First-principles data

At the HSE06 on r2SCAN geometries (VASP) level, substitutional Ge on the Ga site at the (111) intrinsic stacking fault in cubic gallium monoarsenide (GaAs) (space group F-43m, No. 216) (charge state +1, relative to its bulk site on the lower-energy side of the polar fault) (remark: not checked against measurements; uncertain by about 0.005 eV from the potential step across the fault) shows a relative energy of the site with local hexagonal stacking 0.4 Å from the fault midplane on the cation-face side of -0.004 eV, a relative defect energy ΔE at a hexagonal (h) site 2.9 Å from the fault mid-plane towards the anion-polar face of 0.005 eV and a segregation energy in a cubic-stacked layer 3.7 Å from the fault centre towards the cation face of -0.007 eV.